Simulation summary

Compound	Space group	System	Theory	Cubic forces at classical thermal displacements percent of harmonic	Four phonon percent of heat carrying phonons scattering	Tunnelling percent of conductivity
MnIn2Se3S	P1	for T = 300 K	r2SCAN+rVV10	20	11	1
In3O3N	R-3m	for T = 600 K	r2SCAN	25	11	5
BaSrPdF6	Aea2	for T = 300 K	r2SCAN	22	30	26
CuZn2MnSe4	I-42m	for T = 300 K	r2SCAN	25	19	1
NiV(BO3)2	P-1	for T = 300 K	r2SCAN+U	13	4	2
Ba8Zr3Sb4O24	I4/mmm	for T = 600 K	r2SCAN	21	12	32
GdCuO3	Pnma	for T = 300 K	r2SCAN	16	4	3
tantalum (Ta)	Im-3m	for T = 600 K	r2SCAN	17	31	0.00
TiSn2O4	P42/mbc	at 300 K	r2SCAN	17	14	17
ScGe2	Cmcm	at 600 K	r2SCAN	27	14	6
Ba5PtSe4	I4/mmm	for T = 600 K	r2SCAN+rVV10	28	24	9
MgMn3Te4	P-4m2	for T = 300 K	r2SCAN+rVV10	25	38	1